Relaxed structures from a DFT study of Ga on Si's site near the interface of amorphous SiO2 on amorphous InGaZnO4

They can include metastable forms and reference structures, such as a clean host or a free molecule. Learned potentials proposed many of the starting structures, and made any amorphous part.

A periodic cell (Ga21In20O150Si34Zn20, charge +1), relaxed in r2SCAN:
245
Lattice="11 0 0 0 11 0 0 0 26.3236" pbc="T T T"
Si 9.322 10.113 0.125
O 4.732 10.299 0.115
O 7.629 9.985 0.182
O 6.726 1.912 0.41
O 9.755 0.575 0.527
O 1.552 7.484 0.509
Zn 8.84 2.186 0.605
O 4.655 3.766 0.585
Zn 0.445 5.802 0.576
Ga 6.285 0.175 0.726
O 2.162 2.517 0.738
O 2.071 10.423 0.817
In 5.402 5.819 0.908
O 9.534 6.043 0.985
O 6.613 7.511 1.167
O 10.003 9.053 1.184
In 8.612 7.594 1.875
Ga 0.932 8.75 1.87
Zn 3.022 3.888 1.961
In 1.896 1.017 2.194
O 9.066 3.25 2.202
O 1.075 4.75 2.193
O 6.075 10.814 2.5
O 4.322 5.428 2.681
Zn 4.634 9.395 2.656
O 2.74 8.472 2.818
Ga 10.711 3.632 2.871
O 0 7.5 3.082
O 6.027 2.865 3.181
O 0.745 10.261 3.151
O 3.521 10.946 3.322
O 0.481 2.045 3.361
O 3.168 2.557 3.444
Zn 7.878 2.499 3.476
Zn 3.692 7.013 3.735
O 8.175 8.558 3.676
Ga 5.57 4.536 3.782
O 7.033 5.652 3.929
Zn 0.841 5.929 3.869
Zn 7.425 10.303 3.851
In 5.045 1.224 3.996
Ga 2.27 9.838 4.134
O 8.573 0.843 4.247
O 5.155 8.255 4.255
O 10.387 4.55 4.515
In 10.662 0.618 4.657
In 9.985 8.189 4.769
O 2.439 6.164 4.939
Zn 6.849 7.425 4.871
Ga 2.57 2.228 5.163
O 6.197 10.914 5.284
O 1.761 0.581 5.411
In 8.424 4.956 5.375
O 4.787 4.599 5.453
O 7.313 3.167 5.599
O 2.658 9.027 5.707
O 10.549 9.859 5.772
O 4.272 1.898 5.92
O 8.619 6.977 5.869
Zn 5.051 9.332 5.955
O 0.205 7.033 6.111
In 7.915 1.234 6.35
O 10.118 1.873 6.326
O 1.888 3.572 6.285
Zn 10.889 3.677 6.323
Ga 3.178 4.995 6.282
Ga 1.917 7.527 6.488
Ga 5.659 3.521 6.731
O 6.228 7.951 6.932
In 2.026 10.502 7.244
O 9.459 4.783 7.301
O 3.034 6.406 7.444
Ga 10.002 6.65 7.496
O 8.163 10.537 7.53
O 6.157 1.841 7.624
Zn 10.037 9.846 7.637
O 4.274 10.157 7.561
Ga 4.53 0.979 7.654
O 6.598 4.919 7.681
O 4.023 3.917 7.899
Ga 7.52 8.843 7.883
O 2.772 1.265 8.235
O 1.588 8.65 8.19
Zn 10.376 1.682 8.331
O 9.221 8.146 8.306
Ga 2.414 3.048 8.438
Zn 5.66 6.617 8.351
O 0.329 0.016 8.464
O 8.516 2.228 8.479
Ga 7.981 4.038 8.595
O 0.576 3.262 8.744
O 0.36 6.18 8.774
Ga 6.859 1.443 9.413
In 2.287 6.966 9.39
O 4.355 7.635 9.487
Ga 10.781 4.69 9.644
O 6.843 9.063 9.6
O 5.072 0.701 9.698
In 4.769 9.61 9.735
Zn 4.866 4.126 9.818
O 6.644 3.279 9.933
O 8.945 4.91 9.938
Zn 0.941 9.633 9.944
O 3.157 3.051 10.24
O 6.252 6.076 10.418
O 3.464 5.575 10.569
O 2.845 10.118 10.726
O 10.328 10.316 10.8
O 7.709 0.673 10.89
In 3.15 1.129 10.927
In 8.404 9.521 10.872
O 1.374 8.021 11.08
Ga 7.91 5.868 11.2
O 0.543 4.98 11.309
Ga 4.76 6.736 11.312
O 9.785 2.523 11.375
Zn 2.377 4.274 11.519
O 8.932 7.341 11.636
Ga 10.581 0.893 11.77
In 7.757 2.707 11.784
O 1.276 1.594 11.927
O 4.752 8.495 12.049
O 5.728 2.519 12.358
In 0.154 6.905 12.351
Zn 10.592 3.835 12.585
O 7.589 4.673 12.572
In 2.691 8.955 12.727
O 7.561 9.447 12.8
O 3.608 1.109 13.021
O 4.55 5.723 13.066
O 9.906 0.037 13.331
O 2.431 4.177 13.448
O 2.175 6.878 13.378
Zn 7.905 0.203 13.54
Si 5.105 1.524 13.513
Ga 5.737 9.182 13.542
O 5.934 0.124 13.63
O 10.155 5.503 13.566
Zn 8.508 7.884 13.578
O 10.393 8.394 13.672
O 1.344 10.185 13.743
O 8.197 2.054 13.932
In 5.954 4.26 13.884
Si 3.098 5.629 13.897
In 1.886 2.027 13.953
O 10.829 2.668 14.104
Si 10.81 9.894 14.127
O 6.662 7.773 14.425
O 4.066 9.252 14.506
O 5.098 2.549 14.745
Si 9.425 2.519 14.924
Si 9.72 5.4 15.13
O 8.966 3.998 15.409
O 8.66 6.63 15.416
O 6.34 5.317 15.535
O 3.419 5.66 15.477
Si 7.005 6.738 15.659
O 10.316 10.047 15.67
O 2.183 2.058 15.916
O 0.056 5.442 16
Si 4.051 9.73 16.084
O 9.681 1.549 16.176
O 5.377 10.635 16.267
O 2.74 10.56 16.505
O 7.886 10.753 16.549
Si 9.486 0.016 16.669
O 4.425 3.779 17.048
Si 3.576 5.138 17.016
Si 2.487 1.058 17.125
O 6.639 7.405 17.075
O 4.229 8.482 17.071
Si 6.495 0.213 17.27
O 6.319 1.821 17.378
Si 0.554 5.501 17.541
O 2.08 4.936 17.607
Si 4.984 2.573 17.945
O 0.459 7.04 17.943
Si 5.236 7.531 17.903
O 3.799 1.467 17.998
O 4.428 6.14 17.971
O 1.254 1.056 18.157
O 9.982 10.797 18.178
O 10.572 4.583 18.465
O 6.389 10.597 18.762
Si 10.937 0.797 19.04
O 10.037 2.128 19.246
O 5.712 8.132 19.337
O 5.384 3.14 19.413
O 2.726 8.198 19.545
Ga 1.026 7.508 19.564
Si 10.334 3.63 19.747
Si 5.841 9.647 19.943
O 3.119 4 20.385
O 0.368 0.205 20.468
O 10.944 8.629 20.463
O 4.343 10.017 20.451
O 1.333 6.029 20.573
O 0.649 3.516 20.669
Si 4.696 3.89 20.657
O 9.117 4.172 20.701
O 5.234 5.409 20.869
Si 3.304 8.848 20.901
Si 1.778 4.59 21.061
Si 0.556 9.835 21.318
O 6.742 9.8 21.273
O 2.114 9.571 21.721
O 4.035 7.694 21.803
O 4.955 3.058 22.02
Si 5.009 6.439 22.095
Si 8.828 4.011 22.282
O 6.487 6.99 22.433
O 7.534 3.09 22.541
O 1.974 4.659 22.67
O 10.788 9.994 22.722
Si 6.721 10.404 22.797
O 6.051 0.875 22.851
O 8.907 8.103 22.884
Si 6.101 2.472 22.986
O 10.156 3.446 23.01
O 8.56 5.454 23.055
Si 7.863 6.933 23.233
O 8.284 10.652 23.174
O 4.399 5.58 23.361
Si 9.433 9.553 23.428
Si 2.937 5.053 23.883
O 6.024 9.418 23.854
O 5.77 2.905 24.52
Si 10.575 3.443 24.576
O 2.352 6.341 24.706
O 0.741 2.356 24.832
O 2.979 3.706 24.812
O 7.574 6.966 24.847
O 9.733 9.495 25.013
O 2.831 9.089 25.078
O 2.991 0.924 25.153
O 10.904 4.935 25.179
O 9.139 3.175 25.332
Si 2.251 2.378 25.436
In 8.707 5.285 25.601
In 6.167 8.471 25.63
Si 2.745 7.568 25.686
Si 3.139 10.471 25.908
Si 5.952 3.229 26.089
O 4.3 7.282 26.173
O 6.886 4.568 26.316

A periodic cell (Ga21In20O150Si34Zn20, charge -1), relaxed in r2SCAN:
245
Lattice="11 0 0 0 11 0 0 0 26.3236" pbc="T T T"
Si 9.326 10.101 0.115
O 4.75 10.311 0.074
O 7.632 9.979 0.182
O 6.737 1.909 0.404
O 9.763 0.572 0.471
O 1.548 7.495 0.501
Zn 8.852 2.181 0.598
O 4.667 3.761 0.577
Zn 0.441 5.809 0.58
Ga 6.292 0.172 0.722
O 2.177 2.529 0.731
O 2.098 10.448 0.805
In 5.4 5.816 0.9
O 9.528 6.057 0.965
O 6.611 7.507 1.149
O 10.002 9.06 1.196
In 8.606 7.597 1.873
Ga 0.929 8.737 1.887
Zn 3.011 3.897 1.97
In 1.906 1.022 2.19
O 9.052 3.253 2.19
O 1.064 4.753 2.19
O 6.072 10.801 2.49
O 4.315 5.422 2.67
Zn 4.638 9.387 2.679
O 2.736 8.471 2.816
Ga 10.698 3.63 2.864
O 10.992 7.489 3.082
O 0.749 10.258 3.135
O 6.013 2.855 3.166
O 0.459 2.031 3.323
O 3.526 10.943 3.316
O 3.15 2.554 3.439
Zn 7.87 2.497 3.474
Zn 3.68 7.008 3.739
O 8.168 8.554 3.668
Ga 5.564 4.525 3.777
O 7.025 5.641 3.914
Zn 0.822 5.92 3.899
Zn 7.419 10.299 3.86
In 5.048 1.215 4.004
Ga 2.266 9.85 4.139
O 8.568 0.838 4.232
O 5.151 8.237 4.255
O 10.376 4.542 4.504
In 10.656 0.619 4.651
In 9.975 8.185 4.771
O 2.438 6.149 4.931
Zn 6.844 7.416 4.874
Ga 2.57 2.223 5.168
O 6.179 10.897 5.278
O 1.764 0.571 5.387
O 4.78 4.592 5.446
In 8.411 4.949 5.377
O 7.303 3.159 5.574
O 2.658 9.018 5.697
O 8.609 6.969 5.847
O 10.567 9.85 5.76
O 4.272 1.899 5.911
Zn 5.047 9.324 5.967
O 0.206 7.012 6.093
O 10.125 1.87 6.305
O 1.879 3.575 6.266
Zn 10.883 3.666 6.33
Ga 3.172 4.992 6.283
In 7.938 1.245 6.355
Ga 1.907 7.535 6.51
Ga 5.649 3.515 6.731
O 6.226 7.944 6.941
In 2.007 10.496 7.245
O 9.46 4.782 7.284
O 3.029 6.399 7.443
Ga 10.011 6.634 7.493
O 8.173 10.513 7.481
O 6.148 1.833 7.604
Zn 10.045 9.834 7.639
O 4.255 10.15 7.565
Ga 4.517 0.972 7.662
O 6.606 4.92 7.652
O 4.017 3.912 7.898
Ga 7.523 8.836 7.89
O 2.752 1.276 8.185
O 1.581 8.627 8.168
Zn 10.374 1.668 8.341
O 9.223 8.128 8.279
O 8.505 2.229 8.442
Ga 2.407 3.045 8.449
Zn 5.672 6.614 8.372
O 0.329 0.003 8.455
Ga 7.97 4.033 8.599
O 0.568 3.263 8.736
O 0.369 6.165 8.765
Ga 6.839 1.461 9.395
In 2.288 6.973 9.4
O 4.353 7.637 9.49
O 6.844 9.077 9.601
O 5.038 0.717 9.674
Ga 10.781 4.687 9.651
In 4.766 9.616 9.746
Zn 4.852 4.108 9.846
O 6.634 3.295 9.911
O 8.946 4.92 9.918
Zn 0.933 9.659 9.982
O 3.135 3.043 10.244
O 6.266 6.091 10.416
O 3.475 5.564 10.572
O 2.849 10.128 10.739
O 7.674 0.68 10.835
O 10.311 10.335 10.833
In 8.368 9.605 10.91
In 3.151 1.136 10.983
O 1.383 8.012 11.083
Ga 7.918 5.849 11.213
O 0.537 4.979 11.314
Ga 4.77 6.731 11.323
O 9.754 2.52 11.391
Zn 2.366 4.276 11.532
O 8.941 7.32 11.645
Ga 10.567 0.902 11.811
In 7.718 2.642 11.81
O 1.266 1.607 11.95
O 4.762 8.498 12.043
O 5.683 2.506 12.319
In 0.141 6.914 12.351
Zn 10.541 3.847 12.586
O 7.585 4.637 12.562
In 2.698 8.943 12.739
O 7.571 9.464 12.83
O 3.589 1.123 13.062
O 4.564 5.728 13.071
O 9.92 0.055 13.386
O 2.184 6.874 13.383
Si 5.103 1.543 13.524
O 2.449 4.181 13.457
Ga 5.752 9.197 13.539
O 5.921 0.136 13.628
O 10.151 5.515 13.582
Zn 8.508 7.883 13.568
Zn 7.903 0.181 13.726
O 10.399 8.398 13.684
O 1.359 10.169 13.751
In 5.962 4.238 13.91
Si 3.114 5.634 13.904
In 1.878 2.051 13.985
O 8.197 2.071 13.965
O 10.827 2.697 14.114
Si 10.824 9.895 14.141
O 6.655 7.779 14.437
O 4.072 9.248 14.5
O 5.12 2.542 14.768
Si 9.431 2.541 14.941
Si 9.73 5.421 15.151
O 8.985 4.017 15.446
O 8.664 6.645 15.433
O 6.351 5.324 15.542
O 3.432 5.667 15.483
Si 7.008 6.748 15.665
O 10.343 10.043 15.694
O 2.124 2.054 15.951
O 0.071 5.478 16.01
Si 4.055 9.727 16.076
O 9.703 1.558 16.185
O 5.385 10.628 16.266
O 2.746 10.56 16.494
O 7.893 10.779 16.496
Si 9.501 0.023 16.669
Si 3.579 5.146 17.027
Si 2.469 1.046 17.136
O 4.407 3.776 17.056
O 6.651 7.412 17.087
O 4.238 8.475 17.054
Si 6.503 0.216 17.258
O 6.315 1.819 17.383
O 2.084 4.957 17.613
Si 0.557 5.526 17.561
Si 4.969 2.566 17.938
Si 5.24 7.538 17.903
O 3.793 1.454 17.999
O 4.446 6.142 17.975
O 0.439 7.048 17.987
O 1.253 0.999 18.192
O 9.95 10.794 18.188
O 10.585 4.559 18.451
O 6.435 10.587 18.746
Si 10.922 0.775 19.061
O 10.026 2.116 19.242
O 5.716 8.144 19.337
O 5.377 3.13 19.409
O 2.713 8.28 19.511
Ga 1.068 7.504 19.598
Si 10.35 3.615 19.735
Si 5.863 9.659 19.941
O 3.113 3.957 20.413
O 0.313 0.193 20.501
O 10.963 8.592 20.52
O 4.386 10.058 20.462
O 1.329 6 20.573
O 0.654 3.475 20.665
Si 4.69 3.884 20.651
O 9.13 4.17 20.691
O 5.214 5.411 20.844
Si 3.305 8.898 20.85
Si 1.762 4.576 21.055
Si 0.566 9.818 21.331
O 6.793 9.804 21.257
O 2.14 9.622 21.717
O 4.037 7.728 21.767
O 4.99 3.066 22.018
Si 4.986 6.463 22.053
Si 8.845 4.013 22.269
O 6.48 6.979 22.403
O 7.566 3.073 22.543
O 1.951 4.635 22.677
O 6.076 0.869 22.849
O 10.819 9.974 22.76
Si 6.749 10.396 22.782
O 8.899 8.095 22.874
Si 6.126 2.467 22.979
O 10.173 3.462 23.008
O 8.554 5.451 23.046
Si 7.849 6.93 23.211
O 8.307 10.646 23.185
O 4.377 5.603 23.327
Si 9.449 9.535 23.428
O 6.042 9.408 23.832
Si 2.925 5.067 23.862
O 5.792 2.904 24.514
Si 10.587 3.459 24.573
O 2.345 6.357 24.692
O 0.756 2.375 24.831
O 2.993 3.731 24.814
O 7.553 6.956 24.826
O 9.721 9.439 25.019
O 3.007 0.945 25.137
O 2.834 9.101 25.072
O 10.912 4.95 25.177
O 9.153 3.184 25.329
Si 2.268 2.399 25.43
In 8.708 5.293 25.581
In 6.166 8.475 25.614
Si 2.742 7.579 25.676
Si 3.153 10.489 25.891
Si 5.966 3.228 26.083
O 4.295 7.284 26.166
O 6.895 4.569 26.312

A periodic cell (Ga21In20O150Si34Zn20, net moment 1 μB), relaxed in r2SCAN:
245
Lattice="11 0 0 0 11 0 0 0 26.3236" pbc="T T T"
Si 9.334 10.112 0.114
O 4.746 10.308 0.09
O 7.638 9.988 0.177
O 6.735 1.913 0.409
O 9.77 0.577 0.495
O 1.555 7.49 0.505
Zn 8.851 2.183 0.597
O 4.663 3.765 0.582
Zn 0.449 5.805 0.579
Ga 6.293 0.174 0.725
O 2.169 2.522 0.735
O 2.089 10.437 0.81
In 5.406 5.82 0.911
O 9.539 6.05 0.979
O 6.625 7.507 1.155
O 10.01 9.057 1.18
In 8.621 7.599 1.877
Ga 0.93 8.745 1.879
Zn 3.016 3.895 1.967
In 1.897 1.019 2.192
O 9.062 3.256 2.189
O 1.072 4.753 2.193
O 6.069 10.808 2.494
O 4.317 5.427 2.675
Zn 4.631 9.396 2.674
O 2.733 8.475 2.819
Ga 10.706 3.632 2.867
O 10.988 7.498 3.08
O 0.743 10.264 3.143
O 6.018 2.86 3.176
O 0.473 2.042 3.348
O 3.518 10.948 3.323
O 3.16 2.56 3.442
Zn 7.872 2.493 3.456
Zn 3.682 7.013 3.738
O 8.17 8.56 3.67
Ga 5.564 4.531 3.781
O 7.026 5.647 3.914
Zn 0.824 5.929 3.887
Zn 7.417 10.303 3.857
In 5.042 1.222 4.004
Ga 2.261 9.848 4.14
O 8.565 0.845 4.232
O 5.149 8.248 4.255
O 10.381 4.546 4.509
In 10.65 0.625 4.659
In 9.974 8.192 4.773
O 2.434 6.158 4.933
Zn 6.844 7.422 4.866
Ga 2.56 2.228 5.161
O 6.183 10.911 5.285
O 1.755 0.58 5.402
In 8.418 4.951 5.362
O 4.78 4.602 5.45
O 7.295 3.173 5.598
O 2.653 9.026 5.704
O 10.551 9.859 5.768
O 4.261 1.903 5.918
O 8.607 6.97 5.852
Zn 5.043 9.332 5.962
O 0.2 7.02 6.098
In 7.917 1.244 6.349
O 10.103 1.877 6.316
O 1.877 3.574 6.278
Zn 10.875 3.669 6.334
Ga 3.168 4.999 6.278
Ga 1.904 7.538 6.505
Ga 5.648 3.522 6.731
O 6.221 7.955 6.94
In 2.003 10.502 7.248
O 9.443 4.785 7.292
O 3.026 6.403 7.443
Ga 9.996 6.643 7.488
O 8.161 10.535 7.511
O 6.142 1.843 7.621
Zn 10.034 9.845 7.644
O 4.255 10.16 7.566
Ga 4.513 0.982 7.655
O 6.58 4.917 7.692
O 4.009 3.916 7.894
Ga 7.516 8.848 7.888
O 2.755 1.272 8.227
O 1.577 8.634 8.174
Zn 10.361 1.672 8.337
O 9.212 8.138 8.286
Ga 2.395 3.053 8.429
Zn 5.659 6.626 8.358
O 0.326 0.012 8.459
O 8.493 2.233 8.476
Ga 7.969 4.039 8.598
O 0.558 3.267 8.731
O 0.354 6.176 8.767
Ga 6.838 1.458 9.411
In 2.278 6.973 9.393
O 4.347 7.643 9.488
Ga 10.776 4.691 9.646
O 6.833 9.086 9.601
O 5.043 0.718 9.696
In 4.757 9.622 9.73
Zn 4.843 4.129 9.806
O 8.94 4.912 9.931
O 6.615 3.287 9.952
Zn 0.92 9.642 9.965
O 3.129 3.056 10.235
O 6.266 6.107 10.417
O 3.475 5.573 10.565
O 2.839 10.114 10.728
O 10.293 10.321 10.815
O 7.662 0.697 10.889
In 3.108 1.127 10.905
In 8.361 9.581 10.904
O 1.38 8.011 11.088
Ga 7.921 5.879 11.195
O 0.542 4.984 11.307
Ga 4.763 6.746 11.303
O 9.782 2.529 11.382
Zn 2.373 4.284 11.523
O 8.943 7.342 11.641
Ga 10.554 0.888 11.78
In 7.761 2.687 11.793
O 1.256 1.581 11.926
O 4.75 8.496 12.055
In 0.141 6.912 12.347
O 5.721 2.568 12.421
Zn 10.583 3.843 12.589
O 7.603 4.67 12.557
In 2.688 8.943 12.73
O 7.551 9.455 12.828
O 3.594 1.128 13.002
O 4.553 5.727 13.065
O 9.922 0.053 13.369
O 2.438 4.169 13.449
O 2.176 6.869 13.391
Si 5.082 1.509 13.517
Ga 5.745 9.174 13.548
O 5.912 0.132 13.647
Zn 7.905 0.194 13.645
O 10.155 5.51 13.575
Zn 8.514 7.89 13.574
O 10.405 8.4 13.683
O 1.363 10.185 13.758
In 1.859 2.01 13.944
O 8.195 2.074 13.944
In 5.981 4.306 13.872
Si 3.1 5.622 13.9
O 10.832 2.686 14.121
Si 10.825 9.899 14.137
O 6.661 7.759 14.445
O 4.069 9.24 14.512
O 5.093 2.577 14.731
Si 9.424 2.532 14.932
Si 9.736 5.408 15.142
O 8.98 4.01 15.433
O 8.676 6.634 15.437
O 3.438 5.643 15.477
O 6.362 5.305 15.551
Si 7.023 6.733 15.673
O 10.341 10.047 15.688
O 2.256 2.021 15.89
O 0.082 5.446 15.998
Si 4.055 9.703 16.091
O 9.68 1.552 16.18
O 5.375 10.623 16.273
O 2.745 10.523 16.537
O 7.89 10.752 16.523
Si 9.494 0.017 16.668
O 4.43 3.752 17.04
Si 3.587 5.12 17.017
Si 2.496 1.035 17.124
O 6.663 7.383 17.099
O 4.252 8.452 17.068
Si 6.5 0.196 17.267
O 6.314 1.803 17.379
Si 0.571 5.502 17.544
O 2.093 4.921 17.606
Si 5.252 7.507 17.912
O 3.797 1.447 18.018
Si 4.979 2.553 17.953
O 4.449 6.113 17.975
O 0.468 7.034 17.951
O 1.235 1.062 18.124
O 9.966 10.8 18.184
O 10.588 4.568 18.456
O 6.415 10.572 18.755
Si 10.938 0.795 19.036
O 10.035 2.122 19.253
O 5.717 8.117 19.347
O 5.385 3.132 19.414
O 2.73 8.194 19.542
Ga 1.028 7.502 19.574
Si 10.346 3.625 19.74
Si 5.851 9.636 19.945
O 3.125 3.991 20.396
O 4.358 10.019 20.445
O 0.388 0.203 20.456
O 10.949 8.621 20.472
O 1.336 6.023 20.581
O 0.658 3.506 20.666
Si 4.7 3.887 20.658
O 9.128 4.174 20.694
O 5.241 5.406 20.864
Si 3.31 8.854 20.888
Si 1.78 4.587 21.061
Si 0.564 9.832 21.308
O 6.76 9.795 21.269
O 2.125 9.577 21.715
O 4.043 7.698 21.795
O 4.972 3.058 22.021
Si 5.013 6.443 22.085
Si 8.84 4.013 22.274
O 6.493 6.987 22.424
O 7.55 3.085 22.539
O 1.974 4.651 22.674
O 10.798 10.003 22.717
O 6.063 0.871 22.848
Si 6.733 10.398 22.793
O 8.914 8.104 22.874
Si 6.117 2.468 22.985
O 10.168 3.453 23.005
O 8.565 5.455 23.045
Si 7.87 6.935 23.224
O 8.293 10.651 23.176
O 4.401 5.583 23.352
Si 9.446 9.553 23.421
O 6.032 9.411 23.846
Si 2.94 5.059 23.878
O 5.785 2.903 24.518
Si 10.583 3.453 24.573
O 2.358 6.35 24.699
O 0.75 2.367 24.828
O 2.989 3.716 24.814
O 7.58 6.965 24.837
O 9.741 9.479 25.006
O 3 0.934 25.143
O 2.837 9.095 25.075
O 10.913 4.943 25.176
O 9.146 3.183 25.325
Si 2.26 2.387 25.434
In 8.713 5.289 25.6
In 6.175 8.474 25.626
Si 2.75 7.575 25.684
Si 3.151 10.48 25.9
Si 5.961 3.23 26.088
O 4.303 7.284 26.172
O 6.891 4.571 26.312

A periodic cell (Ga21In20O150Si34Zn20, charge -1), relaxed in HSE06:
245
Lattice="11 0 0 0 11 0 0 0 26.3236" pbc="T T T"
O 4.753 10.318 0.02
Si 9.311 10.078 0.095
O 7.619 9.958 0.18
O 9.746 0.55 0.423
O 6.722 1.896 0.412
O 1.545 7.495 0.509
Zn 8.848 2.163 0.566
O 4.662 3.753 0.567
Zn 0.415 5.815 0.582
Ga 6.276 0.155 0.709
O 2.176 2.505 0.725
O 2.131 10.452 0.808
In 5.378 5.799 0.888
O 9.501 6.066 0.962
O 6.604 7.475 1.11
O 9.987 9.053 1.187
In 8.577 7.613 1.836
Ga 0.928 8.719 1.902
Zn 2.999 3.871 1.97
In 1.907 1.006 2.189
O 9.054 3.218 2.174
O 1.04 4.731 2.184
O 6.047 10.778 2.474
O 4.318 5.405 2.667
Zn 4.617 9.379 2.715
O 2.731 8.461 2.833
Ga 10.689 3.601 2.858
O 10.998 7.479 3.087
O 0.751 10.247 3.118
O 5.991 2.826 3.196
O 0.44 1.997 3.305
O 3.51 10.932 3.347
O 3.122 2.529 3.439
Zn 7.855 2.481 3.447
O 8.158 8.54 3.639
Zn 3.664 6.988 3.749
Ga 5.542 4.5 3.79
Zn 7.412 10.294 3.843
O 7.006 5.599 3.926
Zn 0.811 5.894 3.892
In 5.034 1.19 4.016
O 8.551 0.836 4.232
Ga 2.241 9.84 4.151
O 5.14 8.211 4.272
O 10.357 4.514 4.495
In 10.635 0.609 4.641
Zn 6.84 7.389 4.846
In 9.952 8.153 4.752
O 2.421 6.129 4.939
Ga 2.552 2.191 5.168
O 6.171 10.88 5.265
O 1.73 0.548 5.392
In 8.41 4.932 5.368
O 4.755 4.562 5.457
O 7.294 3.161 5.596
O 2.615 9.004 5.707
O 10.518 9.833 5.706
O 8.592 6.947 5.811
O 4.247 1.862 5.9
Zn 5.066 9.309 5.98
O 0.185 7.013 6.098
O 1.861 3.551 6.246
O 10.105 1.852 6.299
Zn 10.867 3.646 6.327
Ga 3.145 4.965 6.29
In 7.927 1.247 6.35
Ga 1.887 7.517 6.52
Ga 5.646 3.517 6.743
O 6.232 7.944 6.97
In 1.994 10.476 7.25
O 9.445 4.782 7.277
O 2.985 6.366 7.452
Ga 10.007 6.621 7.496
O 8.165 10.517 7.462
Ga 4.495 0.964 7.649
O 6.123 1.828 7.598
Zn 10.032 9.821 7.588
O 4.242 10.142 7.56
O 6.582 4.904 7.683
O 3.985 3.877 7.901
Ga 7.522 8.851 7.9
O 2.731 1.254 8.162
O 9.213 8.12 8.248
O 1.585 8.614 8.182
Zn 10.356 1.648 8.335
O 8.481 2.224 8.435
Zn 5.701 6.625 8.406
O 0.308 10.972 8.441
Ga 2.388 3.009 8.465
Ga 7.957 4.02 8.604
O 0.554 3.251 8.734
O 0.358 6.159 8.776
Ga 6.804 1.469 9.39
In 2.285 6.963 9.406
O 4.344 7.635 9.506
O 6.839 9.106 9.605
O 5.016 0.706 9.665
Ga 10.777 4.678 9.653
In 4.744 9.614 9.72
Zn 4.822 4.069 9.833
O 6.617 3.288 9.919
O 8.944 4.889 9.92
Zn 0.916 9.636 9.995
O 3.108 3.002 10.256
O 6.287 6.123 10.43
O 3.49 5.545 10.564
O 7.655 0.694 10.815
O 2.855 10.116 10.754
O 10.295 10.335 10.848
In 8.341 9.659 10.918
In 3.151 1.112 11.03
O 1.381 7.982 11.096
Ga 7.928 5.826 11.219
O 0.531 4.957 11.317
Ga 4.774 6.716 11.326
O 9.755 2.48 11.427
Zn 2.366 4.276 11.531
O 8.96 7.274 11.666
In 7.724 2.615 11.817
Ga 10.578 0.876 11.862
O 1.276 1.568 11.999
O 4.747 8.463 12.076
O 5.702 2.471 12.326
In 0.129 6.892 12.359
Zn 10.542 3.823 12.6
O 7.579 4.603 12.553
In 2.7 8.897 12.755
O 7.564 9.455 12.823
O 3.604 1.134 13.091
O 4.567 5.695 13.071
O 9.93 0.01 13.418
O 2.192 6.841 13.384
Si 5.125 1.53 13.539
O 2.459 4.162 13.458
O 10.164 5.485 13.6
Zn 8.508 7.87 13.557
Ga 5.752 9.176 13.551
O 5.926 0.117 13.654
O 10.398 8.36 13.707
Zn 7.907 0.149 13.789
O 1.363 10.1 13.767
In 5.977 4.229 13.909
Si 3.124 5.609 13.909
O 8.223 2.041 13.973
In 1.898 2.066 14.012
O 10.842 2.674 14.13
Si 10.832 9.849 14.168
O 6.686 7.783 14.461
O 4.084 9.234 14.518
O 5.159 2.54 14.769
Si 9.448 2.513 14.953
Si 9.739 5.392 15.165
O 8.678 6.612 15.448
O 8.999 3.986 15.459
O 6.36 5.322 15.526
O 3.439 5.636 15.485
Si 7.03 6.733 15.675
O 10.347 10.007 15.718
O 2.13 2.008 15.969
O 0.076 5.452 16.026
Si 4.071 9.706 16.092
O 9.72 1.526 16.191
O 5.394 10.613 16.287
O 2.763 10.528 16.521
O 7.9 10.773 16.506
Si 9.511 10.999 16.683
Si 3.587 5.128 17.031
O 4.408 3.756 17.07
O 6.673 7.379 17.102
O 4.266 8.45 17.057
Si 2.478 1.011 17.157
Si 6.511 0.202 17.274
O 6.314 1.801 17.407
O 2.094 4.949 17.615
Si 0.564 5.508 17.572
Si 5.261 7.513 17.907
O 3.795 1.435 18.015
Si 4.967 2.547 17.954
O 4.457 6.124 17.971
O 0.438 7.026 17.997
O 1.264 0.955 18.212
O 9.953 10.774 18.202
O 10.597 4.538 18.46
O 6.453 10.565 18.755
Si 10.929 0.748 19.075
O 10.045 2.094 19.243
O 5.728 8.125 19.338
O 5.367 3.114 19.422
O 2.707 8.282 19.515
Ga 1.074 7.487 19.602
Si 10.351 3.593 19.737
Si 5.872 9.638 19.942
O 0.304 0.168 20.517
O 3.103 3.902 20.454
O 10.977 8.568 20.538
O 4.397 10.038 20.461
O 1.362 5.975 20.552
O 0.641 3.466 20.683
Si 4.68 3.854 20.669
O 9.118 4.136 20.679
Si 3.308 8.89 20.849
O 5.185 5.387 20.851
Si 1.758 4.556 21.067
Si 0.574 9.797 21.344
O 6.8 9.789 21.254
O 2.15 9.619 21.719
O 4.032 7.715 21.76
O 5.004 3.041 22.028
Si 4.968 6.446 22.051
Si 8.839 3.993 22.257
O 6.463 6.952 22.398
O 7.573 3.045 22.544
O 1.925 4.645 22.688
O 10.829 9.934 22.775
Si 6.764 10.377 22.776
O 6.09 0.846 22.859
O 8.887 8.072 22.854
Si 6.138 2.442 22.985
O 10.166 3.458 23.003
O 8.541 5.434 23.011
Si 7.84 6.905 23.189
O 8.322 10.624 23.166
O 4.351 5.598 23.326
Si 9.447 9.501 23.418
O 6.068 9.384 23.824
Si 2.906 5.064 23.868
O 5.803 2.882 24.517
Si 10.572 3.472 24.566
O 2.335 6.348 24.709
O 0.736 2.39 24.841
O 2.976 3.724 24.811
O 7.551 6.929 24.803
O 9.694 9.393 25.01
O 2.977 0.938 25.113
O 2.821 9.095 25.072
O 10.881 4.961 25.171
O 9.14 3.199 25.319
Si 2.252 2.391 25.424
In 8.69 5.29 25.589
In 6.164 8.452 25.594
Si 2.733 7.578 25.681
Si 3.151 10.489 25.874
Si 5.962 3.215 26.083
O 4.285 7.277 26.163
O 6.881 4.559 26.312
